Computed values

Compound	Symmetry	Case	Theory	Remark	Result
clean Ge(100)-p(2×2) with buckled dimers	-	C atom (bonded to H and 2 O) of intact adsorbed HCOOH, θ = 0.78 nm⁻²	PBEsol ΔSCF on r2SCAN+rVV10 geometries	not checked against measurements; less sure, as electrons probably drifted into a level that the hole pulls down	EB(C 1s) − EB(C 1s of gaseous HCOOH, site bonded to H and 2 O) -2.46 eV
pristine GaN(10-10)	-	surface Ga atom (bonded to 3 N, and to O of the adsorbate; level with the adsorbate-free surface's top heavy atom) beside intact adsorbed acetic acid, θ = 1.01 nm⁻²	r2SCAN ΔSCF on r2SCAN+rVV10 geometries	its lab check passed, but had no case like this; its calibration, in a metal, may not carry over; at best metastable, as a reacted form is lower	Ga 2p3/2 XPS peak position on a binding-energy scale zeroed at the adsorbate-free surface's vacuum level and calibrated with one measured line 1121.90 eV
a 5-atom Ru cluster on Cu(100)	-	lowest form found, unreacted with the surface	r2SCAN+rVV10	this method missed its lab check	energy released per atom when isolated adatoms aggregate into the cluster (positive if exothermic) 1.18 eV; reaction energy for cluster(N) → cluster(N−1) + isolated adatom, all adsorbed 0.91 eV; formation energy per atom relative to the bulk metal 1.64 eV; E_bind per atom, free-atom reference (positive = stable) 5.03 eV; energy to split into supported clusters of 3 and 2 atoms 2.06 eV
gaseous AlCpH2	-	name: (cyclopentadienyl)dihydridoaluminium	CCSD(T)//ωB97X-D3(BJ)	not checked against measurements	first vertical ionization energy 8.61 eV; adiabatic ionization potential 8.32 eV
YRh3Si2	P6/mmm	r2SCAN structure	HSE06 + Boltzmann transport with a constant mean free path	the same calculation in r2SCAN missed its lab check; so anisotropic that a polycrystal's value can lie far from the mean	ordinary Hall coefficient for B ∥ a and ωcτ ≪ 1 at 295 K (RH < 0 for electrons) 1.17 ×10⁻¹⁰ m³/C; initial slope dρ_H/dB of the ordinary Hall resistivity at 295 K for B ∥ c (negative if electron-like) -13.7 ×10⁻¹⁰ m³/C; orientation-averaged normal Hall coefficient at 295 K (low field, negative for n-type conduction) -3.79 ×10⁻¹⁰ m³/C
(001)-oriented polar orthorhombic Hf0.5Zr0.5O2 (space group Pca2_1) between short-circuited (110)-oriented tungsten electrodes	-	8-cation-layer ordered-alloy film, bcc-W electrodes strained to the film lattice, monodomain, sharp interfaces, P relative to cubic fluorite, top interface with 1/2 extra H per terminal cation	LDA on r2SCAN+rVV10 geometries	not checked against measurements; such voltages were far off in lab checks, mostly with the wrong sign	built-in voltage Vbi (top minus bottom electron barrier, D = 0) 0.04 V
Cl-substituted NiSi2(111) (Si-terminated, one Si → Cl, site depth 4.6 Å)	-	-	BEEF-vdW on rescaled rev-vdW-DF2 geometries	the same calculation in rev-vdW-DF2 missed its lab check on pure metals	ΔE for host + HCl(g) → host with Cl replacing one Si + ½ H2(g) + Si(s) 3.13 eV
In DB (neighbors: 2 P, 1 O) near the Al2O3/InP(001) interface (In-terminated InP)	-	0.4 Å into the InP from interface 2, the lower cation-terminated (001) face of InP against Al2O3, total charge 0, reaction: among the atoms of In• + HF, a step that breaks In-O, In-O, Al-O and O-H and forms In-O, In-O, In-O and O-H	hybrid DFT (HSE06)	one path at one site in one model; a more direct path may be much lower; not checked against measurements	transition-state energy relative to the isolated neutral dangling bond and gas-phase HF 0.60 eV
CHOH(a) → HCO(a) + H(a) on the Si-terminated (10-12) face of TaSi2	-	-	harmonic transition-state theory on rev-vdW-DF2	this method missed its lab check on barriers; the surface itself rearranges	log10 of the forward rate coefficient in s⁻¹ at 200 °C 9.8; log10 of the forward rate coefficient in s⁻¹ at 300 °C 10.4; log10 of the forward rate coefficient in s⁻¹ at 400 °C 10.8; log10 of the reverse rate coefficient in s⁻¹ per surface site at 300 °C, for unit coverages of the reacting species 4.1
the gas-phase reaction HfMeCl3 → HfCl3 + Me	-	-	a collision-limit estimate on r2SCAN-D4//PBE0-D3(BJ)	not checked against measurements	upper bound on log10(k∞/s⁻¹) at 200 °C -16.1; upper bound on log10(k∞/s⁻¹) at 300 °C -10.2; upper bound on log10(k∞/s⁻¹) at 400 °C -6.1
Heusler ScCu2In	Fm-3m	-	RPBE + Boltzmann transport with electron-phonon scattering	the same calculation in r2SCAN missed its lab check	phonon contribution to the electrical resistivity at 295 K 15.7 μΩ cm; phonon-limited electron mean free path at 295 K, calculated as ρλ divided by the phonon-limited resistivity 8.72 nm
ZnO	-	platinum at the zinc position, charge +2, spin 1, about C3v symmetry, nucleus: O with 1 Pt at 2.03 Å and 3 Zn at 2.05 Å, 2.03 Å from the atom with the most spin	DD-PBE0 on HSE06 geometries	the ground state is unsure	isotropic hyperfine parameter a for ¹⁷O -1.95 MHz; oxygen-17 anisotropic hyperfine constant b, defined by A∥ = a + 2b 1.46 MHz; e²qQ/h for ¹⁷O -5.86 MHz; Voronoi spin population of the atom 0.016 electrons
Al	Fm-3m	Ir on Al's site at the intrinsic stacking fault on (111)	r2SCAN (VASP)	a relaxation didn't converge	net atomic charge of Ir from Bader analysis, site nearest the fault plane -4.0 e; d_min(Ir–Al) at the site closest to the fault plane 2.700 Å; off-site shift Δr(Ir) at the site closest to the fault 0.07 Å; Bader charge of Ir far from the fault -4.1 e; shortest nearest-neighbour distance d(Ir–Al) at a site remote from the fault 2.754 Å; off-center displacement of Ir far from the fault 0.00 Å
H/Si(110) (H-capped everywhere but the reacting site)	-	band of the umbrella of SiH3 bonded to Si (one mode per cell) at the reacting site after the step SiH3Cl(g) → SiH3* + Cl* (at two bonded surface atoms (bare Si and bare Si)), supercell cross-section 1.3 nm²	DFT (PBEsol)	not checked against measurements; the product may have lower forms	IR band intensity per simulation cell (electric field along the surface normal) 74 km/mol
hydrogen-passivated Si0.5Ge0.5(100)-(2×1) surface with a single H on every dimer atom	-	reaction Ge-H* + SiH2Cl2 → Ge-SiH2Cl* + HCl, simulation cell cross-section 1.22 nm²	rev-vdW-DF2//r2SCAN+rVV10	not checked against measurements; one random arrangement of the alloy	reaction energy with the products still adsorbed, referenced to the separated reactants 0.29 eV; net reaction energy with reactants and products at infinite separation 0.44 eV; desorption energy E_des of the gas-phase product 0.15 eV
a free-standing (-111) film of 5 cation layers cut from monoclinic (P21/c) Hf0.5Zr0.5O2	-	Hf and Zr in alternate planes, at -1.5% biaxial strain, bare	PBEsol on r2SCAN+rVV10 geometries	not checked against measurements	γ_surf (mean of both faces, relative to the equally strained crystal) 1.07 J m⁻²; excess energy over the strain-free bulk monoclinic polymorph (P21/c) 303.2 meV per cation; relative energy of the identically strained bulk counterpart (unstrained monoclinic P21/c bulk taken as zero) 17.8 meV per cation; absolute difference in E_vac between the top and bottom surfaces 0.03 eV
a-InZnO (In:Zn = 1:1)	-	In atom (bonded to 5 O; to 6 O without the defect; 2.41 Å from the defect) at an O vacancy (charge +2; the missing O was bonded to 3 In and 2 Zn; nearest metals In at 2.0 Å, In at 2.4 Å, Zn at 2.5 Å, Zn at 2.7 Å and In at 2.7 Å)	DFT (r2SCAN)	not checked against measurements; a learned potential made the glass; without the cell's charged background, about 0.2 eV higher per unit of positive charge; with the core hole its sign may differ	initial-state contribution to the In 1s binding energy shift from the average over In atoms in the defect-free film -0.21 eV; In 1s BE shift (initial state only, same atom, defective minus pristine) 0.06 eV
Sn3Pt2	No. 194	cell and coordinates from the r²SCAN meta-GGA	DFT (PBEsol)	-	⟨vF⟩ 9.03 ×10⁵ m/s
CaAl2	No. 227	-	r2SCAN + defect scattering theory	not checked against measurements; this defect holds the excess only above a site fraction of about 3e-08 at 400 °C	residual resistivity per at.% excess Ca in the dilute limit, with Ca_Al antisite defects 17.4 μΩ cm
P-substituted SiGe (F-43m, Ge-site dopant fraction 6.25%, dopant concentration 1.5×10²¹ cm⁻³)	-	ordered alloy, periodically repeated neutral dopants, lattice constants fixed at the undoped r2SCAN values, no SOC	HSE06 on r2SCAN geometries	not checked against measurements	free electrons per dopant 1; calculated bandgap of the undoped material 1.091 eV
Pca2₁ HfO2 with 18.8% Sc on cation sites, compensated by vacancies on 4.69% of O sites	-	σ = 0, Hf26Sc6O61 SQS (one configuration), monodomain, direction 1 = longest axis, direction 3 = +P defined from the fluorite structure	DFT (PBEsol)	not checked against measurements; the polar phase is strongly distorted; a more distorted form of the stress-free polar phase is lower	d31 piezoelectric coefficient 3.5 pm/V; d32 piezoelectric coefficient -3.3 pm/V; d15 piezoelectric coefficient 2.2 pm/V; d24 piezoelectric coefficient 14.1 pm/V
interstitial O in a stack of orthorhombic Hf0.5Zr0.5O2 between TiN(111) electrodes with 5.6 more O per nm²	-	5.5 Å from the electrode's outer plane at interface 1, in the orthorhombic Hf0.5Zr0.5O2, 6.3×10¹³ per cm²	hybrid DFT (HSE06)	one site in one model; run without spin; only one void was searched; not checked against measurements	E_f at the electrode's EF (O2 molecule reference) -4.02 eV
gas-phase ion-pair formation e⁻ + B(allyl)Me2 → B(allyl)Me⁺ + CH3⁻ + e⁻	-	-	CCSD(T)//ωB97X-D3(BJ)	not checked against measurements	thermodynamic threshold energy at 0 K 10.40 eV
pristine TiN(100)	-	reaction Ru(EtCp)2 → C14H17Ru* + H* (by C-H scission, on the surface's metal atoms; Ru(EtCp)2 = bis(ethylcyclopentadienyl)ruthenium) at a full inhibitor layer of benzotriazole (bound by benzotriazole → C6H4N3* + ½ H2; 5.0 per nm²), surface cell area 1.78 nm², p = 10 Pa	transition-state theory on rev-vdW-DF2//r2SCAN+rVV10	not checked against measurements; from a constrained structure, not a true saddle; the final products' energy is unknown; with estimated vibrations	log10 of the net rate per site in s⁻¹ at 150 °C, for this reaction in the absence of competing ones -54.6; log10 of the net rate per site in s⁻¹ at 250 °C, for this reaction in the absence of competing ones -44.4; log10 of the net rate per site in s⁻¹ at 350 °C, for this reaction in the absence of competing ones -37.4